Computed values

Compound  Case  Method  Remark  Result
pristine TiN(100)  reaction [C4H9S]* + Mo(NtBu)2(NMe2)2 → NMe2* + [C4H9S]Mo(NtBu)2(NMe2) (Mo(NtBu)2(NMe2)2 = bis(tert-butylimido)bis(dimethylamido)molybdenum) at a full inhibitor layer of butanethiol (bound by BuSH → C4H9S* + ½ H2; 5.6 per nm²), 1.78 nm² supercell, gas pressure 10 Pa  transition-state theory on r2SCAN+rVV10  not checked against measurements; from a constrained structure, not a true saddle; the reference layer relaxed to a lower form; with estimated vibrations  log10 of the attempt frequency for reaction from the adsorbed state in s⁻¹ at 250 °C 8.6; log10 of the rate constant from the adsorbed state in s⁻¹ at 250 °C -69.9
bare W(110)  reaction Hf(NMe2)4 → Hf(NMe2)3* + NMe2* (Hf(NMe2)4 = tetrakis(dimethylamido)hafnium) at a full inhibitor layer of hexanethiol (bound by HexSH → C6H13S* + ½ H2; 6.1 per nm²), less one molecule per cell,, 1.48 nm² cell, gas at 10 Pa  transition-state theory on r2SCAN+rVV10  not checked against measurements; from a constrained structure, not a true saddle; the reference layer relaxed to a lower form; with estimated vibrations  log10 of the attempt frequency for reaction from the adsorbed state in s⁻¹ at 250 °C 8.2; log10 of the rate constant from the adsorbed state in s⁻¹ at 250 °C -57.1
non-crystalline TiO$_{2}$ with 4.1 surface OH groups per square nanometer  reaction MoCl5 → MoCl4* + Cl* at a full inhibitor layer of trimethoxy(propyl)silane (bound by Si(nPr)(OMe)3 + H* → SiC5H13O2* + CH4O; 2.0 per nm²), 1.46 nm² supercell, gas pressure 10 Pa  transition-state theory on r2SCAN+rVV10  not checked against measurements; from a constrained structure, not a true saddle; one patch of a glass that a learned potential made; the true top may be higher; with estimated vibrations  log10 of the attempt frequency for reaction from the adsorbed state in s⁻¹ at 400 °C 11.2; log10 of the rate constant from the adsorbed state in s⁻¹ at 400 °C 12.1; log k$_{b}$ (base 10, backward reaction, s⁻¹) at 400 °C 8.2; log10(forward TOF / s⁻¹) at 400 °C, without the back reaction 3.9
bare Ru(0001)  reaction Ru(tmm)(CO)3 → Ru(tmm)(CO)2* + CO* (Ru(tmm)(CO)3 = tricarbonyl(trimethylenemethane)ruthenium) at a full inhibitor layer of 3-hexyne (bound by hexyne → C6H9* + ½ H2; 3.2 per nm²), 1.57 nm² cell, gas at 10 Pa  transition-state theory on r2SCAN+rVV10  not checked against measurements; with estimated vibrations  log10 of the attempt frequency for reaction from the adsorbed state in s⁻¹ at 250 °C 12.5; log10 of the rate constant from the adsorbed state in s⁻¹ at 250 °C -5.9
a-Si$_{3}$N$_{4}$ slab terminated by NH$_{2}$ (4.3 nm⁻²) and NH (4.3 nm⁻²)  reaction [C11H19O2]* + HfCp(NMe2)3 → NMe2* + [C11H19O2]Hf(C5H5)(NMe2)2 (HfCp(NMe2)3 = (cyclopentadienyl)tris(dimethylamido)hafnium) at a full inhibitor layer of 2,2,6,6-tetramethyl-3,5-heptanedione (enol) (bound by Hthd + NH2* → C11H19O2* + NH3; 1.7 per nm²), 1.16 nm² supercell, gas pressure 10 Pa  transition-state theory on r2SCAN+rVV10  not checked against measurements; from a constrained structure, not a true saddle; its edge-sharing tetrahedra may be unusually reactive; one patch of a glass that a learned potential made; the slab has a lower form; with estimated vibrations  log10 of the attempt frequency for reaction from the adsorbed state in s⁻¹ at 250 °C 11.0; log10 of the rate constant from the adsorbed state in s⁻¹ at 250 °C -61.8
bare C54-TiSi$_{2}$(001) slab  reaction [C5H7O2]* + Ru(tmm)(CO)3 → [C5H7O2]Ru(tmm)(CO)2* + CO (Ru(tmm)(CO)3 = tricarbonyl(trimethylenemethane)ruthenium) at a full inhibitor layer of acetylacetone (enol) (bound by Hacac → C5H7O2* + H*; 2.6 per nm²), less one molecule per cell,, 1.57 nm² supercell, gas pressure 10 Pa  transition-state theory on r2SCAN+rVV10  not checked against measurements; an upper limit; from a constrained structure, not a true saddle; the slab has a lower form; the top may be a constrained point on the way into the layer; with estimated vibrations  log10 of the attempt frequency for reaction from the adsorbed state in s⁻¹ at 250 °C 13.1; log10 of the rate constant from the adsorbed state in s⁻¹ at 250 °C -4.9
hydroxylated m-ZrO$_{2}$(-111) surface (4.5 bridging OH/nm²)  reaction Hf(MeCp)2Me(OMe) → Hf(MeCp)2(OMe)* + Me* (Hf(MeCp)2Me(OMe) = methoxo(methyl)bis(methylcyclopentadienyl)hafnium), 1.33 nm² supercell, gas pressure 10 Pa  transition-state theory on r2SCAN+rVV10  this method missed its lab check on sticking probabilities; includes a rearrangement of the surface; with estimated vibrations  log10 of the attempt frequency for reaction from the adsorbed state in s⁻¹ at 250 °C 13.6; log10 of the rate constant from the adsorbed state in s⁻¹ at 250 °C 4.1
clean copper (111) surface  reaction [C4H10O3P]* + Ru(tmm)(CO)3 → [C4H10O3P]Ru(tmm)(CO)2* + CO (Ru(tmm)(CO)3 = tricarbonyl(trimethylenemethane)ruthenium) at a full inhibitor layer of butylphosphonic acid (bound by BuPO3H2 → PC4H10O3* + ½ H2; 5.4 per nm²), 1.48 nm² supercell, gas pressure 10 Pa  transition-state theory on r2SCAN+rVV10  not checked against measurements; from a constrained structure, not a true saddle; with estimated vibrations  log10 of the attempt frequency for reaction from the adsorbed state in s⁻¹ at 250 °C 13.0; log10 of the rate constant from the adsorbed state in s⁻¹ at 250 °C -41.6
non-crystalline HfO$_{2}$ with 6.7 surface OH groups per square nanometer  reaction TiCl4 → TiCl3* + Cl*, 1.19 nm² supercell, gas pressure 10 Pa  transition-state theory on r2SCAN+rVV10  this method missed its lab check on sticking probabilities; a lower path may exist; a proton moves first, over the path's highest saddle; includes a surface proton's move; one patch of a glass that a learned potential made; other bonds change too; the adsorbed molecule has a nearly broken bond  log10 of the attempt frequency for reaction from the adsorbed state in s⁻¹ at 250 °C 11.9; log10 of the rate constant from the adsorbed state in s⁻¹ at 250 °C 6.5
amorphous WO$_{3}$ with an OH density of 4.1 nm⁻², as a model of native W oxide  reaction AcOH → OAc* + H* (by O-H scission; AcOH = acetic acid), 1.46 nm² supercell, gas pressure 10 Pa  transition-state theory on r2SCAN+rVV10  this method missed its lab check on sticking probabilities; a higher saddle may lie on the way; an unconfirmed saddle; one patch of a glass that a learned potential made; with estimated vibrations  log10 of the attempt frequency for reaction from the adsorbed state in s⁻¹ at 250 °C 14.1; log10 of the rate constant from the adsorbed state in s⁻¹ at 250 °C 5.5
methylated a-SiO$_{2}$ slab modeling SiOCH, bearing 2.8 Si-CH$_{3}$ groups and 1.4 OH groups per nm²  reaction benzaldehyde → C7H6O(CH3)* (in which the surface's Si-C bond parts, with what it took from the surface in brackets), 1.45 nm² supercell, gas pressure 10 Pa  transition-state theory on r2SCAN+rVV10  this method missed its lab check on sticking probabilities; a lower, reacted state exists; one patch of a glass that a learned potential made; the slab may have a lower form; with estimated vibrations  log10 of the attempt frequency for reaction from the adsorbed state in s⁻¹ at 250 °C 12.2; log10 of the rate constant from the adsorbed state in s⁻¹ at 250 °C -15.9
clean molybdenum (110) surface  reaction Mo(NtBu)2(NMe2)2 → Mo(NtBu)2(NMe2)* + NMe2* (Mo(NtBu)2(NMe2)2 = bis(tert-butylimido)bis(dimethylamido)molybdenum) at a full inhibitor layer of aniline (bound by aniline → C6H6N* + ½ H2; 2.6 per nm²), 1.54 nm² supercell, gas pressure 10 Pa  transition-state theory on r2SCAN+rVV10  not checked against measurements; from a constrained structure, not a true saddle; with estimated vibrations  log10 of the attempt frequency for reaction from the adsorbed state in s⁻¹ at 250 °C 8.5; log10 of the rate constant from the adsorbed state in s⁻¹ at 250 °C -24.0
non-crystalline Al$_{2}$O$_{3}$ with 7.2 surface OH groups per square nanometer  reaction [C4H7O2]* + MoO2Cl2 → Cl* + [C4H7O2]MoO2Cl* at a full inhibitor layer of butanoic acid (bound by nPrCOOH + OH* → C4H7O2* + H2O; 4.5 per nm²), 1.11 nm² supercell, gas pressure 10 Pa  transition-state theory on r2SCAN+rVV10  not checked against measurements; an unconfirmed saddle; one patch of a glass that a learned potential made; the slab has a lower form; with estimated vibrations  log10 of the attempt frequency for reaction from the adsorbed state in s⁻¹ at 400 °C 12.4; log10 of the rate constant from the adsorbed state in s⁻¹ at 400 °C 2.8
Cu2O(100) with 5.6 bridging OH per nm² (a model of copper's native oxide)  reaction O-[C3H9Si]* + MoCl5 → O-MoCl4* + [C3H9Si]Cl at a full inhibitor layer of (dimethylamino)trimethylsilane (bound by SiMe3(NMe2) + H* → SiC3H9* + C2H7N; 2.8 per nm²), 1.43 nm² cell, gas at 10 Pa  transition-state theory on r2SCAN+rVV10  not checked against measurements; an unconfirmed saddle; its electronic state is in doubt; the adsorbed precursor is ionized, so this holds only at about one per cell; with estimated vibrations  log10 of the attempt frequency for reaction from the adsorbed state in s⁻¹ at 400 °C 13.0; log10 of the rate constant from the adsorbed state in s⁻¹ at 400 °C -3.7
non-crystalline InGaZnO$_{4}$ with 6.9 surface OH groups per square nanometer  reaction [C4H9S]* + HfCl4 → Cl* + [C4H9S]HfCl3 at a full inhibitor layer of butanethiol (bound by BuSH + OH* → C4H9S* + H2O; 5.2 per nm²), less one molecule per cell,, 1.16 nm² supercell, gas pressure 10 Pa  transition-state theory on r2SCAN+rVV10  not checked against measurements; from a constrained structure, not a true saddle; one patch of a glass that a learned potential made; the products lie above the transition state; the slab has a lower form; the top may be a constrained point on the way into the layer; with estimated vibrations  log10 of the attempt frequency for reaction from the adsorbed state in s⁻¹ at 250 °C 13.1; log10 of the rate constant from the adsorbed state in s⁻¹ at 250 °C 6.0
disordered RuO$_{2}$ layer on Ru(0001), with 3.8 OH per nm² (a model of ruthenium's native oxide)  reaction BuSH → SBu* + H* (by S-H scission; BuSH = butanethiol), 1.57 nm² supercell, gas pressure 10 Pa  transition-state theory on r2SCAN+rVV10  this method missed its lab check on sticking probabilities; one patch of a glass that a learned potential made  log10 of the attempt frequency for reaction from the adsorbed state in s⁻¹ at 250 °C 13.1; log10 of the rate constant from the adsorbed state in s⁻¹ at 250 °C 10.9